Calculated properties

DFT-r2SCAN predicts that the GdRu4Sn4Sb2(001) surface (I-42m, tetragonal) has a surface energy σ of 1.3 J m-2.
DFT-r2SCAN predicts that the ullmannite-type PdSbTe(100) surface has a r2SCAN molecular adsorption energy of H2O of -0.20 eV.
r2SCAN+rVV10 predicts that ZnGaPS (Pmm2, orthorhombic) has a mass per unit volume of 4.14 g/cc and a cohesive energy of the solid of 3.49 eV/atom.
optB86b-vdW gives Na2PtSe2 (Cmc2_1, orthorhombic) a cell volume per atom of 22 Å³/atom.